## trigonal CaAl$_2$PbSi (space group P3m1)
PET-OMat-S (machine-learned potential) results
ΔH$_f$: -0.14 eV per atom

## orthorhombic CsAuO (space group Cmcm), (100) surface plane, 8.7 Å film
DFT-PBE results
remark: doubtful: it includes the strain energy of another functional's geometry
γ$_{surf}$: 0.23 J/m2